DFT results

Compound; Space group; Case; Theory; Remark; Highest Γ-point phonon frequency [cm⁻¹]
orthorhombic Ta2O5; Pmmn, no. 59; -; GGA-PBEsol; without LO-TO splitting; 991
monoclinic K2LaYO4; P2/m, no. 10; +2.25% shear deformation between [010] and [001]; r2SCAN+D3(BJ); without LO-TO splitting; 492